Calculated properties

Compound & Space group & Theory & Result \\
\hline
tetragonal ScPd6Tl & P4/mmm & DFT-r2SCAN & unscreened plasma energy of free electrons 3.90 eV; least unscreened plasma energy over polarisations 3.84 eV; plasmonic quality −ε1/ε2 at 633 nm 0.04; sunlight absorbed by an opaque piece 41 %; daylight through a 10 nm film 18 %; width of hyperbolic range 0.00 eV \\
tetragonal Ca4La2As3O2 & I4/mmm & DFT-r2SCAN & unscreened plasma energy of free electrons 2.06 eV; least unscreened plasma energy over polarisations 0.13 eV; lowest plasmon 9.42 eV; interband onset 0.55 eV; sunlight absorbed by an opaque piece 74 %; daylight through a 10 nm film 64 % \\
orthorhombic ScCoAl4 & Pmma & DFT-r2SCAN & unscreened plasma energy of free electrons 2.35 eV; least unscreened plasma energy over polarisations 2.29 eV; lowest plasmon 16.09 eV; plasmonic quality −ε1/ε2 at 633 nm 0.09; sunlight absorbed by an opaque piece 42 %; daylight through a 10 nm film 21 % \\
hexagonal Y3Mg3RhPdCu & P-6 & DFT-r2SCAN & unscreened plasma energy of free electrons 3.29 eV; least unscreened plasma energy over polarisations 2.66 eV; lowest plasmon 12.18 eV; plasmonic quality −ε1/ε2 at 633 nm 0.40; sunlight absorbed by an opaque piece 35 %; daylight through a 10 nm film 29 % \\